With r2SCAN, we obtain for Mn substituting for Al at the coincidence interface of Al-terminated θ-CuAl2(001) with Ti(0001) (substitutional solute on the most compressed Al site, one solute atom per 1.08 nm² of interface, 3:15 surface-cell coincidence, in-plane rotation of 15°, in-plane strains of 0.1% and -3.6% in Ti) (remark: not checked against measurements; an idealized interface, with no sites tried inside the Ti; the partner has distorted; the host has moments that may be an artifact; the interface was relaxed in a higher electronic state) a segregation energy from a substitutional site in bulk CuAl2 (negative if bound) of 0.18 eV.